First-principles data

Within optB86b-vdW, beta-AuSe is found to have a step in the vacuum level across a free layer of 0.00 eV.

ilmenite-type KSbO3 was studied in AFQMC on cohesion (with the RPA's size correction), where its cohesive energy by AFQMC equals 4.14 eV per atom and its share of the cohesive energy that comes from correlation equals 51 %.